* Ag3Cu4F12 (C2/m): r2SCAN+U magnetization M 0.00 μB/atom
* ordered LaSb0.5As0.5 (R-3m): r2SCAN+rVV10 E_f -1.66 eV/atom
* Li4Mn3FeO8 (R-3m): r2SCAN+U magnetization M 0.44 μB/atom
* Ca2ErPaSb4 (P2/m): HSE06 (remark: 4f levels left out) calculated direct band gap 0.38 eV
* Ba2LaOsO6 (Fm-3m): r2SCAN cell volume per atom 15.9 Å^3/atom
* Ca2PdPt3Ga4 (P-4m2): r2SCAN (remark: metallic, and in good metals electrons carry most of the heat) B/G ratio 5.12, compressional wave velocity 3.81 km/s, transverse wave speed cT 1.50 km/s, average sound velocity 1.70 km/s, Debye characteristic temperature 191 K, minimum lattice thermal conductivity 0.54 W m-1 K-1
* O (oxygen) (P42/mnm): r2SCAN+rVV10 number of electrons in occupied 2p states per O atom 3.7, oxygen 2p band centre (filled states only, valence band top at zero) -4.63 eV
* Rb2PtCl4F2 (I4/mmm): r2SCAN+rVV10 conduction-band effective mass 0.87 mₑ
* Tl3Cu2Br7 (I4/mmm): r2SCAN+rVV10 cell volume per atom 27.8 Å^3/atom
* CaLaPd2Ge4 (Amm2): r2SCAN principal EFG component Vzz at the Ca site 0.96 ×10²¹ V/m², ηQ(Ca) 0.33, absolute value of eQV_zz/h at the calcium nucleus 0.944 MHz, highest nuclear quadrupole resonance frequency of calcium 0.200 MHz, principal EFG component Vzz at the La site 5.91 ×10²¹ V/m², ηQ(La) 0.61
* CaSnSeS (Pmm2): HSE06 calculated direct band gap 0.32 eV, calculated fundamental gap including spin–orbit effects 0.13 eV, calculated direct band gap with SOC 0.24 eV
* Ba2Ir3O8 (C2/m): r2SCAN band gap pressure coefficient 7.2 meV/GPa, calculated change in band gap per unit volumetric strain -0.79 eV, calculated slope of the minimum direct gap vs. ln(V/V0) -0.79 eV, logarithmic volume derivative of the magnetic moment 0.60, bulk modulus of elasticity 111 GPa
* BaYAl (Cmcm): r2SCAN+rVV10 ρλ along the worst axis 91.3 ×10⁻¹⁶ Ω m²
* Y4ZnS3 (I4/mmm): r2SCAN bulk elastic modulus 84 GPa
* LaCu2As2O4Te2 (C2/m): r2SCAN absolute value of eQV_zz/h at the copper nucleus 6.84 MHz, highest nuclear quadrupole resonance frequency of copper 3.88 MHz, principal EFG component Vzz at the As site -26.3 ×10²¹ V/m², ηQ(As) 0.63, absolute value of eQV_zz/h at the arsenic nucleus 198 MHz, highest nuclear quadrupole resonance frequency of arsenic 105 MHz
* ScZr2Ru (Imm2): r2SCAN average QTAIM atomic volume of Sc 12.5 Å3, average QTAIM atomic volume of Zr 19.9 Å3, average QTAIM atomic volume of Ru 28.5 Å3
* La3Ni2Rh7 (R-3m): r2SCAN reflectivity (450 nm) 57 %, reflectivity (550 nm) 61 %, reflectivity (633 nm) 65 %, reflectivity (650 nm) 66 %
* TlBaBiBr6 (P-31c): r2SCAN+rVV10 E_f -1.37 eV/atom
* C16H11N3O2 (P-1): r2SCAN+rVV10 formation energy relative to the convex hull 285 meV/atom, energy of cohesion 5.32 eV/atom, mass density 1.50 g/cm3
* BaIr2GaSi (P4/nmm): r2SCAN number of electrons in occupied 5p states per Ba atom 5.9, occupied Ba 5p band centre relative to EF -13.04 eV, number of electrons in occupied 5d states per Ir atom 8.2, occupied Ir 5d band centre relative to EF -2.92 eV, number of electrons in occupied 4s states per Ga atom 1.3, occupied Ga 4s band centre relative to EF -6.73 eV
* Cu5Zn6 (Immm): r2SCAN wavelength of the dip in reflectivity 440 nm, reflectance at the dip 45 %
* C14H14F3NO3 (P-1): r2SCAN+rVV10 me* (11° from [100]) 3.7 mₑ, electron effective mass at 6° from [011] 11 mₑ
* Hf4InAlN2 (P-6m2): r2SCAN density of states at the Fermi energy including spin-orbit interaction 0.32 per eV per atom
* ZrVW (Imma): r2SCAN Drude plasma frequency 4.01 eV, Fermi velocity vF (rms) 3.03 ×10⁵ m/s, λ × ρ0 10.3 ×10⁻¹⁶ Ω m², ωp,min 3.41 eV, maximum plasma frequency 4.89 eV, ρλ along the most favorable axis 7.37 ×10⁻¹⁶ Ω m²